bare Mo(110), surface Mo atom (bonded to 10 Mo, and to C and O of the adsorbate; 0.1 Å above the adsorbate-free surface's top heavy atom) beside intact adsorbed acetic acid, coverage 0.89 per nm² / r²SCAN on r²SCAN+rVV10 geometries / Bader atomic charge q(Mo) in the electronic ground state 0.29 e / atoms-in-molecules (AIM) charge on Mo with the core vacancy present and its charge counted -0.17 e